Computed values

RPBE predicts that Al-La divacancy in Al2La (Fd-3m) (remark: the same calculation in r2SCAN missed its lab check on diffusion in compounds) has an effective formation energy (stoichiometric crystal at 300 °C) of 2.29 eV. RPBE gives the Al adatom on Al-terminated D023 Al3Zr(110) (ideal surface with the energetically preferred termination) (remark: not checked against measurements) an effective formation energy (against the bulk, stoichiometric crystal at 300 °C) of 0.29 eV.